Rb4PbNp3O12 (Im-3m) | r²SCAN+U | V/N: 17 Å³ per atom